When a neutral interstitial lithium atom in zinc-blende germanium carbide (space group F4̄3m) (54-atom simulation cell) is calculated with DFT (LDA) (remark: doubtful), the total spin magnetic moment of the cell is 0.009 Bohr magnetons and the largest on-site spin moment is 0.000 Bohr magnetons.

When a zinc atom occupying a gallium lattice site (site 2 of 2) in Ga₃AlN₂P₂ (space group Cmm2) (doped with 16.7% zinc) is calculated with DFT (LDA) (remark: doubtful), the total spin magnetic moment of the cell is 0.294 Bohr magnetons and the largest on-site spin moment is 0.120 Bohr magnetons.

We ran SCAN on a neutral Hg-on-S antisite in Hg2SSe (space group P-4m2) (32-atom cell) (remark: doubtful) and found that its total spin magnetic moment of the cell is 0.250 Bohr magnetons and its largest on-site spin moment is 0.015 Bohr magnetons.

When a chlorine atom occupying a selenium lattice site in W₂S₃Se (space group P6̄m2) (doped with 16.7% chlorine) is calculated with PBE+D3(BJ) (remark: doubtful), the total spin magnetic moment of the cell is 0.174 Bohr magnetons and the largest on-site spin moment is 0.029 Bohr magnetons.

When a neutral nitrogen monovacancy in Ge₃N₄ (trigermanium tetranitride) (space group I4̄3d) (28-atom simulation cell) is calculated with DFT-PBEsol (remark: doubtful), the total spin magnetic moment of the cell is 0.101 Bohr magnetons and the largest on-site spin moment is 0.004 Bohr magnetons.

We ran DFT (LDA) on a neutral phosphorus interstitial in GaP (gallium monophosphide) (space group C2/m) ((112̄0)-oriented, in-plane biaxial strain of -1%, supercell size 36 atoms) (remark: doubtful) and found that its total spin magnetic moment of the cell is 0.238 Bohr magnetons and its largest on-site spin moment is 0.026 Bohr magnetons.

We ran DFT-PBEsol on a neutral N vacancy (next to 1 Ge and 3 Mg) in MgGeN2 (space group P3m1) (under -2.25% of biaxial strain in the (0001) plane (on the ordered crystal's own axes), 36-atom cell) (remark: doubtful: the moment doesn't fit the electron count, so bands are partly filled on this k-mesh) and found that its total spin magnetic moment of the cell is 0.777 Bohr magnetons and its largest on-site spin moment is 0.035 Bohr magnetons.

When an iron atom occupying a titanium lattice site in SrCaTi₂O₆ (space group Cmcm) (doped with 25% iron) is calculated with DFT-PBEsol, the total spin magnetic moment of the cell is 2 Bohr magnetons and the largest on-site spin moment is 1.659 Bohr magnetons.

When a neutral Sc vacancy (site 3 of 3) in Sc5InN6 (space group P-3m1) (48-atom cell) is calculated with DFT (LDA) (remark: doubtful: the moment doesn't fit the electron count, so bands are partly filled on this k-mesh), the total spin magnetic moment of the cell is 0.875 Bohr magnetons and the largest on-site spin moment is 0.134 Bohr magnetons.

When a nitrogen atom occupying a carbon lattice site (next to 4 Si) in SiGeC₂ (space group P4̄m2) (on 1 of 16 sublattice sites) is calculated with DFT-PBEsol (remark: doubtful), the total spin magnetic moment of the cell is 0.101 Bohr magnetons and the largest on-site spin moment is 0.004 Bohr magnetons.

When a niobium atom occupying a germanium lattice site in HfGeO₄ (hafnium germanate) (space group I4₁/a) (on 1 of 4 sublattice sites) is calculated with DFT-PBE, the total spin magnetic moment of the cell is 1 Bohr magnetons and the largest on-site spin moment is 0.396 Bohr magnetons.

When a boron atom occupying a silicon lattice site (site 1 of 2) in GeSi₃O₈ (space group P4̄) (on 1 of 6 sublattice sites) is calculated with PBE+D3, the total spin magnetic moment of the cell is 1 Bohr magnetons and the largest on-site spin moment is 0.273 Bohr magnetons.